formula & space group & case & theory & remark & result & measured \\
\hline
VS & Pnma & +0.75% shear strain between [001] and [100] & PBEsol & - & mean NN distance 2.304 Å; minimum first-shell coordination distance d$_{min}$ of S 2.297 Å; longest S bond length in the first coordination shell 2.478 Å & - \\
Ti5Rh4Al & P4/mmm & - & HSE06 & - & volume 14.8 Å^3/atom & - \\
intermetallic Ti$_2$Ir & I4/mmm, No. 139 & - & RPA@r2SCAN & - & E$_f$ -0.72 eV/atom & - \\
intermetallic Au$_4$CuIn & C2/m, No. 12 & - & HSE06 & - & density of electronic states g(E) within roughly 0.2 eV on either side of the Fermi level 0.251 states/eV per atom & - \\
Mg$_3$ZnO$_4$ (magnesium zinc oxide) & P4/mmm, No. 123 & - & r²SCAN & - & cell parameter a 2.984 Å; unit-cell edge length c 8.430 Å; theoretical density 4.476 g cm⁻³; mean NN distance 2.098 Å; minimum first-shell coordination distance d$_{min}$ of O 2.082 Å; longest O bond length in the first coordination shell 2.133 Å & - \\
CoSn2 & I4/mcm & -1.2% uniaxial strain along [100] & r²SCAN & - & softest optical mode frequency at q = 0 (negative if unstable) 99.43 cm⁻¹ & - \\
LaInS2 & R3m & - & PET-OMAD-S (machine-learned potential) & - & volume 27.3 Å^3/atom & - \\
AlCoRhNi & Pmmm & - & PBEsol & doubtful: the cell and its end members may not have kept one structure & energy relative to the composition-weighted average of AlCo$_2$Ni and AlRh$_2$Ni in their P4/mmm forms 44.06 meV/atom & - \\
CdZnGeO$_4$ & Imma, No. 74 & fixed CdZnSnO$_4$ cell & r²SCAN & - & mean NN distance 2.006 Å; average distance from the Ge site to its 6 nearest neighbors 2.006 Å & - \\
intermetallic ZrTaRh$_2$ & P4/mmm, No. 123 & - & optB88-vdW & - & computed band gap 0.00 eV & - \\
orthorhombic tridymite (silica) & C222$_1$, No. 20 & at a pressure of 1.5 GPa & LDA & - & computed band gap 6.06 eV & SiO2 (phase not stated) at ambient pressure: band gap 9.0 eV (indirect) \\
LiCdPTe$_4$ & I$\bar{4}$, No. 82 & - & mBJ & - & effective mass of electrons 0.94 mₑ & - \\
PCl3 & P63 & - & N12-SX & - & computed smallest direct gap 5.459 eV & - \\
intermetallic Ba$_2$Zn$_2$Al & Immm, No. 71 & - & LDA & - & softest optical mode frequency at q = 0 (negative if unstable) 62.69 cm⁻¹ & - \\
Tl$_2$Au$_2$Se$_3$S & Amm2, No. 38 & ε = +2.4% along [010], all other strain components zero & HISS & doubtful & computed band gap 0.66 eV & - \\
zirconium dialuminide & P6/mmm, No. 191 & uniaxial [1$\bar{1}$00] strain of -1.5% & PET-MAD-S 1.6 (machine-learned potential) & without LO-TO splitting & highest phonon wavenumber at q = 0 (without LO–TO splitting) 416 cm⁻¹ & - \\
Na2CdSiSeTe3 & Cm & - & PBEsol & doubtful & reciprocal of the direction-averaged inverse hole effective mass 0.668 mₑ & - \\
lanthanum disulfide & C2/m, No. 12 & - & HSE06+BSE & - & index of refraction at 589 nm (excitons included) 2.832 & - \\
Ca$_2$Co$_2$BSi & Immm, No. 71 & biaxially strained by -1% in the (100) plane & PBEsol & - & softest optical mode frequency at q = 0 (negative if unstable) 95.09 cm⁻¹ & - \\
In$_2$Ga$_5$AlAs$_8$ (indium gallium aluminum arsenide) & P3m1, No. 156 & - & r²SCAN & - & E$_f$ -0.43 eV/atom & - \\
La$_2$ZnO$_4$ (lanthanum zinc oxide) & I4/mmm, No. 139 & - & r²SCAN & - & volume 14.6 Å^3/atom & - \\
Pt7Al & Fm-3m & on the lattice of Ir7Al & PBEsol & - & EPC constant λ 0.343; conduction-electron mean free path at 300 K 6.749 nm & - \\
Zn$_3$Cd$_2$HgTe$_6$ (zinc cadmium mercury telluride) & P3m1, No. 156 & - & PBEsol & - & effective mass of electrons 0.04 mₑ & - \\
BaCaAg$_2$P$_2$ (barium calcium silver phosphide) & P$\bar{3}$m1, No. 164 & - & PBEsol & without LO-TO splitting & highest phonon wavenumber at q = 0 (without LO–TO splitting) 252 cm⁻¹ & - \\